Within HSE06, neutral P on the S site (P_S) in Y8As3PS3 (R-3m) (30 atoms/cell) is found to have a density of states within about 0.4 eV of the Fermi level of 0.309 states/eV per atom.